DFT results

Task: estimate the r²SCAN+rVV10//rev-vdW-DF2 result for CH₃O overlayer on TiN(100) with both N and Ti exposed (periodic surface cell of 1.07 square nanometres) (remark: not checked against measurements; the surface itself rearranges; a forced packing, past saturation).
Answer: Ē_f per adsorbate (θ = 12.1 nm⁻², zero of energy: CH₄(g), H₂O(g), H₂(g)) 0.66 eV

Task: estimate the r²SCAN+rVV10//rev-vdW-DF2 result for an adlayer of CH3CH(CH2)CH3 on Al/Ni-terminated NiAl(110) (0.94 nm² cell) (remark: not checked against measurements; the surface itself rearranges; a forced packing, past saturation).
Answer: adlayer formation energy per adsorbate at 6.4/nm², with gaseous CH₄ and H₂ as reference states 3.69 eV